According to HSE12s, Sr$_{2}$RuAgZn$_{6}$ [C2/m] has a calculated E$_{gap}$ of 0.0 eV.

At the r2SCANh level, AgYPo$_{2}$ [Fd-3m] (remark: doubtful: it includes the strain energy of another functional's geometry) shows an E − E(R-3m ordering) of 0.494 meV per atom.

According to HSE03, Ba$_{3}$Mg$_{3}$In$_{2}$Ga [P-62m] (biaxially strained by +3% in the (11-20) plane) has a calculated E$_{gap}$ of 0.0 eV.

According to rev-vdW-DF2, zirconium triselenide [Cmcm] (under 4.5 GPa pressure) has a DOS within ~0.2 eV of E$_{F}$ of 0.265 states/eV per atom.

According to N12, ZnInPSe [R3m] has a C$_{13}$ of 36.14 GPa, a C$_{33}$ of 122.7 GPa, a C$_{44}$ of 26.80 GPa, a polycrystalline Poisson's ratio ν (Hill average) of 0.291, a v$_{L}$ (polycrystal) of 4.614 km s⁻¹ and a polycrystalline transverse sound velocity of 2.504 km s⁻¹.

At the r²SCAN level, Sc2SbBi [R-3m] shows a bulk modulus of 67 GPa.

According to rVV10, C7H6BrN3O4S2 [P1] (remark: doubtful: the cell isn't fully relaxed) has a heat of formation of -0.3 eV/atom.

At the PBEsol+DMFT level, VFe$_{3}$PtNi [Pmm2] (under 2.5 GPa pressure) shows a largest screened d-shell local moment in the paramagnetic phase of 1.925 μB and a largest equal-time local magnetic moment of any d shell of 2.438 μB.

At the r²SCAN level, V3B4 [Immm] (+1.5% uniaxial strain along [001]) shows a longest B bond length in the first coordination shell of 1.760 Å and a ⟨ε$_{⊥}$⟩ of -0.252 %.

According to vdW-DF-cx, TlSe-type In$_{0.5}$Ga$_{0.5}$Se (+3.6% biaxial strain parallel to (001), zero out-of-plane strain) has a calculated E$_{gap}$ of 0.0 eV.

At the MACE-MPA-0+D3(BJ) (machine-learned potential) level, KLiCd$_{3}$O$_{4}$ [Cm] shows a bulk modulus of 66 GPa.

According to GGA-PBEsol, Fe$_{13}$Ni [Amm2] (remark: doubtful) has a DOS within ~0.4 eV of E$_{F}$ of 1.197 states/eV per atom, a spin polarization around the Fermi energy of 5.17 % and a maximum site-projected spin moment of 1.592 μB.